{"formula": "2H-MoS2", "sg": "P63/mmc", "case": "Nb on Mo's site, 2H polytype, at the measured lattice, charge -1, atom: Mo with 6 S at 2.40 to 2.41 Å, 3.2 Å from the defect", "xc": "r2SCAN ΔSCF", "remark": "such values missed their lab check, which had only other elements", "Mo 3d core-level shift relative to the perfect crystal [eV]": -0.49, "Mo 3d BE shift due to initial-state effects, relative to the perfect lattice [eV]": -0.49, "final-state relaxation contribution to the Mo 3d BE shift from the perfect-lattice value [eV]": 0.00}